butanal adsorbed on bare Ru(0001) (associative (non-dissociative) adsorption at 0.99 nm⁻²) was studied in r²SCAN+rVV10, where its adsorbate charge state from Bader charge analysis (net charge, electron gain negative) equals -0.56 e and its adsorption-induced work function change equals -0.79 eV. the CH₃CO/Mo(111) adsorption system was studied in rev-vdW-DF2, where its sum of net atomic Bader charges over the adsorbate equals -0.93 e, its ΔWF on adsorption, 1.2 nm² per adsorbate equals -0.16 eV and its largest harmonic frequency of the adsorbed species equals 2985 1/cm.